First-principles data

HSE06-D3//r²SCAN+rVV10 predicts that Co(CO)3(NO) on Si(100)-(2×1) with each dimer atom capped by a single H (molecular adsorption, coverage 0.85 nm⁻²) (remark: not checked against measurements; at best metastable, as a reacted form is lower in r2SCAN+rVV10) has an E_slab+ads − E_slab − E_ads,free of -0.40 eV. r²SCAN+rVV10 predicts that a zero-bias MIM junction of FE HfO2(001) (Pca2_1) with Rh(111) on both sides (8 cation planes thick, fcc Rh strained to fit the film, abrupt single-domain model, polarization counted from cubic fluorite, planes counted from the interface that the polarization points away from) (remark: not checked against measurements; the electrode is strained by up to 5.8%) has a DOS at the Fermi level in cation layer 7 of 0.0060 per eV per cation and a DOS at the Fermi level in cation layer 8 of 0.084 per eV per cation.